DFT results

Compound, Space group, System, Functional, Remark, Surface formation energy [J m-2]
Nb2TiMoC4, I-4m2, "(100)-oriented surface, thickness t = 8.8 Å", HISS, doubtful: it includes the strain energy of another functional's geometry, 1.6
Pt5NiCu4, P4/mmm, "(110) surface, 7.7 Å film", MACE-MPA-0 (machine-learned potential), -, 1.8
Ba2Zr3O8, C2/m, "(110)-oriented surface, thickness t = 5.7 Å", PBEsol, -, 0.9
Fe2Ir, Cmcm, "(001)-oriented surface, thickness t = 8.0 Å", r²SCAN, not the ground state; doubtful: it includes the strain energy of another functional's geometry, 1.3